First-principles data

rhombohedral TiSnGe2Se6 (space group R3) | optB88-vdW | cell volume per atom 26 Å^3/atom
monoclinic Se2S (space group P21/c) | r2SCAN meta-GGA | cell volume per atom 30 Å^3/atom
tetragonal AgAuGa2Te4 (space group I-4) | r2SCAN+rVV10 | cell volume per atom 30 Å^3/atom
rhombohedral Na2Li2SrBi2 (space group R-3m) | HSE06+D3 | cell volume per atom 26 Å^3/atom
orthorhombic Hf3NbN4 (space group Cmmm) | r2SCAN meta-GGA | cell volume per atom 11 Å^3/atom
3R-silver cobaltite | r2SCAN+U | cell volume per atom 11 Å^3/atom
cubic Ti2MnFe (space group Fm-3m) | r2SCAN meta-GGA | cell volume per atom 14 Å^3/atom
cubic Zr7MnCo12CuSn7 (space group F-43m) | DFT (PBEsol) | cell volume per atom 16 Å^3/atom
rhombohedral In3O2 (space group R-3m) | r2SCAN meta-GGA | cell volume per atom 18 Å^3/atom
orthorhombic NbCuSi (space group Pnma) | r2SCAN meta-GGA | cell volume per atom 14 Å^3/atom
triclinic ZnAl3SiN5 (space group P1) | r2SCAN meta-GGA | cell volume per atom 10 Å^3/atom
orthorhombic bismuth nickel oxide (BiNiO3) (space group P212121) | r2SCAN+U | cell volume per atom 12 Å^3/atom
monoclinic LiGe2Br5 (space group C2/m) | r2SCAN+rVV10 | cell volume per atom 28 Å^3/atom
monoclinic Hg2In2Se5 (space group C2) | r2SCAN+rVV10 | cell volume per atom 28 Å^3/atom
monoclinic K2AuAl3Te6 (space group C2/c) | r2SCAN meta-GGA | cell volume per atom 34 Å^3/atom
rhombohedral LiGaP2S6 (space group R3) | r2SCAN meta-GGA | cell volume per atom 21 Å^3/atom